Calculated properties

| Crystal | Space group | Case | Functional | Result |
|---|---|---|---|---|
| Sr₄Sb₂O | I4mm | - | PBEsol | elastic constant C13 26.25 GPa; elastic constant C33 55.27 GPa; elastic constant C44 24.69 GPa; Poisson's ratio (Hill) 0.236; longitudinal wave velocity of the polycrystalline aggregate 4.022 km s⁻¹; S-wave velocity of the polycrystalline material 2.364 km s⁻¹ |
| Cs2AgPbBr5Cl | I4mm | - | SevenNet-0 (machine-learned potential) | formation energy from the elements -1.27 eV atom⁻¹ |
| Cs₃VO₂S₂(100) slab | Imm2 | 6.5 Å thick film | HISS | calculated E_gap 3.94 eV |
| Ca₂PtAu(110) slab | P4/mmm | 7.4 Å thick film | r2SCAN+SOC | E_surf 0.79 J m-2 |